Simulation summary

Compound, Functional, Remark, Result
Sb(01-15) on top of Mg2V2O7(001), r2SCAN+rVV10, this method failed a lab check: work of separation, work of separation 0.247 J/m²
In0.5Ga0.5P/In0.25Al0.375Ga0.375P on GaAs(001), HSE06+SOC, -, barrier height for electrons going from In0.5Ga0.5P to In0.25Al0.375Ga0.375P -0.0748 eV; barrier height for holes going from In0.5Ga0.5P to In0.25Al0.375Ga0.375P 0.117 eV; calculated band gap Eg of In0.5Ga0.5P 1.94 eV; calculated band gap Eg of In0.25Al0.375Ga0.375P 1.98 eV
film of MgB9N(0001) on NiF2(101), r2SCAN+rVV10 with HSE06 band edges, -, barrier height for holes going from MgB9N to NiF2 2.36 eV; barrier height for electrons going from NiF2 to MgB9N -1.28 eV
Ga2O3(010) (β-gallia type)/Bi(0001) interface, r2SCAN+rVV10, -, interfacial spacing d 2.43 Å
Pnma LaInO3(100) on I-42d CuInSe2(110), r2SCAN+rVV10 with HSE06 band edges, -, barrier height for holes going from LaInO3 to CuInSe2 -2.33 eV; barrier height for electrons going from CuInSe2 to LaInO3 1.28 eV
Au(110)/CaZn2As2(0001) interface, r2SCAN+rVV10 with HSE06 band edges, this method failed a lab check: a barrier's change between two metals on one substrate, φBn 0.766 eV; φBp 0.448 eV
R-3c IrF3(10-14) on Fm-3m SrF2(110), r2SCAN+rVV10, -, work of separation 1.81 J/m²; shortest interatomic distance across the interface 1.99 Å; interfacial dipole energy 2.79 eV
Na(100) on top of Mg2PN3(100), r2SCAN+rVV10, this method failed a lab check: work of separation, work of separation 0.591 J/m²
ZrO2(110) (polar orthorhombic hafnia type)/Au(001) interface, r2SCAN+rVV10, -, interfacial spacing d 2.32 Å
Na(111) on top of Hf3Al3C5(0001), r2SCAN+rVV10, -, work of separation 0.971 J/m²; shortest interatomic distance across the interface 2.92 Å; Φ(Na) − Φ(Hf3Al3C5) -0.575 eV
Ac(100) on top of NaLuS2(10-14), r2SCAN+rVV10, this method failed a lab check: work of separation, work of separation 1.09 J/m²
film of Bi2O3(010) on BaZnOS(110), r2SCAN+rVV10 with HSE06 band edges, -, barrier height for holes going from Bi2O3 to BaZnOS -0.541 eV; barrier height for electrons going from BaZnOS to Bi2O3 -0.859 eV
MgZnO (31.25% Mg)/ZnO interface (substrate: ZnO(0001)), HSE06+SOC, -, barrier height for electrons going from Mg0.3125Zn0.6875O to ZnO -0.435 eV; calculated band gap Eg of Mg0.3125Zn0.6875O 3.15 eV; calculated band gap Eg of ZnO 2.47 eV
film of InGaO3(0001) on Rb2Te(111), r2SCAN+rVV10 with HSE06 band edges, -, barrier height for holes going from InGaO3 to Rb2Te -3.16 eV; barrier height for electrons going from Rb2Te to InGaO3 -2.39 eV
MnIr(101)/PdF4(010) interface, r2SCAN+rVV10 with HSE06 band edges, this method failed a lab check: a barrier's change between two metals on one substrate, φBn 0.479 eV; φBp 2.48 eV
"Nb3B4(001) on top of TiSi(210), coincidence cell 2", r2SCAN+rVV10, -, work of separation 3.67 J/m²; shortest interatomic distance across the interface 2.31 Å; Φ(Nb3B4) − Φ(TiSi) -0.557 eV